Crystal	System	Functional	Remark	Result
multilayer MoS2 (layers: 5, stacking: AbA CaC AcA CaC AbA)	stacking written from the bottom layer up, anion sites capitalized	DFT (LDA)	not checked against measurements	lattice const. (fixed to the 1L value) 3.120 Å; potential step ΔV (upper minus lower vacuum) 0.0 mV; out-of-plane dipole moment per unit area P_2D (positive upward) 0.000 pC/m
4-layer stack of InSe in AbbA BaaB AbbA BaaB stacking	stacking written from the bottom layer up, anion sites capitalized	rev-vdW-DF2	not checked against measurements	lattice const. (fixed to the 1L value) 4.035 Å; interlayer E_bind (per interface) 15.50 meV/Å²; potential step ΔV (upper minus lower vacuum) 0.0 mV; out-of-plane dipole moment per unit area P_2D (positive upward) 0.000 pC/m
a 5-layer stack of BN in Ab Ca Ab Bc Cb stacking	sites lettered from the bottom, anions in capitals	rev-vdW-DF2	not checked against measurements	lattice const. (fixed to the 1L value) 2.509 Å; interlayer E_bind (per interface) 21.27 meV/Å²; potential step ΔV (upper minus lower vacuum) 146.5 mV; out-of-plane dipole moment per unit area P_2D (positive upward) 1.297 pC/m
few-layer WSe2 (N = 5, stacking order AbA BcB AbA BcB AbA)	stacking written from the bottom layer up, anion sites capitalized	optB86b-vdW	not checked against measurements	lattice const. (fixed to the 1L value) 3.297 Å; interlayer E_bind (per interface) 24.83 meV/Å²; potential step ΔV (upper minus lower vacuum) 0.0 mV; out-of-plane dipole moment per unit area P_2D (positive upward) 0.000 pC/m
5-layer stack of WS2 in AbA CaC AbA BaB AbA stacking	stacking written from the bottom layer up, anion sites capitalized	rev-vdW-DF2	not checked against measurements	lattice const. (fixed to the 1L value) 3.170 Å; interlayer E_bind (per interface) 22.71 meV/Å²; potential step ΔV (upper minus lower vacuum) -0.1 mV; out-of-plane dipole moment per unit area P_2D (positive upward) -0.001 pC/m
3-layer stack of α-In2Se3 (fourfold side down) in AbBcA BcCaB CaAbC stacking	stacking written from the bottom layer up, anion sites capitalized	optB86b-vdW	not checked against measurements	lattice const. (fixed to the 1L value) 4.047 Å